Simulation summary

crystal, symmetry, case, functional, remark, result
SiC, F-43m, "interstitial H at the coherent twin boundary on (111), a rotation twin, charge +1", DFT-r2SCAN, not checked against measurements, "minimum segregation energy over sites in the planar fault, for the side of the polar fault on which the defect has the lower energy, negative if bound to the fault 0.043 eV; dopant segregation energy at the most favorable site near the fault, taken from the side of the polar fault with the lower dopant energy, negative values meaning segregation is favored -0.007 eV"
RuAl, "Pm-3m, No. 221", "Zr_Ru at the (112) APB, 1/2[11-1] shift, after a sideways translation away from the ideal geometry", PBEsol on r²SCAN geometries, not checked against measurements, "E_seg at the site nearest the fault plane, negative for binding -0.829 eV"
Ge, "Fd-3m, No. 227", "substitutional Al on the Ge site at the (111) extrinsic stacking fault, charge state -1", r²SCAN (VASP), not checked against measurements, "E_seg at the site nearest the fault plane, negative for binding 0.005 eV; minimum segregation energy among sites near the fault, negative if attractive 0.004 eV"
Ru, "P6₃/mmc, No. 194", Ni_Ru at the (0001) I1 stacking fault, PBEsol on r²SCAN geometries, not checked against measurements; the reference site may not be converged, "E_seg at the site nearest the fault plane, negative for binding -0.143 eV"
AlN, "P6₃mc, No. 186", "Na interstitial at the (0001) I1 stacking fault, charge state +1", PBEsol on r²SCAN geometries, not checked against measurements, "minimum segregation energy over sites in the planar fault, for the side of the polar fault on which the defect has the lower energy, negative if bound to the fault 1.175 eV; dopant segregation energy at the most favorable site near the fault, taken from the side of the polar fault with the lower dopant energy, negative values meaning segregation is favored 0.005 eV"
NiAl, "Pm-3m, No. 221", "substitutional V on the Ni sublattice at an anti-phase boundary on (112), R = 1/2[11-1]", PBEsol on r²SCAN geometries, not checked against measurements; this method finds another magnetic state, "E_seg at the site nearest the fault plane, negative for binding -0.652 eV"
Ta, "Im-3m, No. 229", "interstitial carbon at a coherent (112) twin boundary, with an in-plane translation away from the ideal structure", RPBE on r²SCAN geometries, "not checked against measurements; may be too low, as whole planes slid; may not be converged with the cell's size", "ΔE_seg, most favourable site in the fault, negative values favouring segregation -0.546 eV"
Si, "Fd-3m, No. 227", "Se_Si at the (111) CTB, charge state 0", PBEsol on rescaled r²SCAN geometries (VASP), not checked against measurements, "E_seg at the site nearest the fault plane, negative for binding 0.025 eV; minimum segregation energy among sites near the fault, negative if attractive -0.124 eV"
"As_Co in CoSi(100) (Co/Si-terminated, site depth 3.0 Å)", -, -, BEEF-vdW on rescaled rev-vdW-DF2 geometries, "the same calculation in rev-vdW-DF2 missed its lab check on pure metals; metastable, as a structure with a displaced host atom lies over 1 eV lower", energy change on moving the impurity to this site from an equivalent site 4.3 Å below the surface -0.76 eV
N in place of one Ti atom 2.2 Å below the TiN(100) surface, -, N displaced from the lattice site after relaxation, rev-vdW-DF2, "this method missed its lab check on pure metals; reference state: run without spin, though it may be magnetic", energy change on moving the impurity to this site from an equivalent site 4.2 Å below the surface -2.50 eV
InSb, "F-43m, No. 216", "sulfur replacing antimony at the intrinsic stacking fault on the (111) plane, charge state +1", r²SCAN (VASP), not checked against measurements; the reference site may not be converged; uncertain by about 0.005 eV from the potential step across the fault, "dopant segregation energy at the site closest to the fault plane, taken from the side of the polar fault with the lower dopant energy, negative values meaning segregation is favored -0.016 eV"
Pt, "Fm-3m, No. 225", zirconium replacing platinum at the intrinsic stacking fault on the (111) plane, DFT-r2SCAN, not checked against measurements, "E_seg at the site nearest the fault plane, negative for binding -0.154 eV"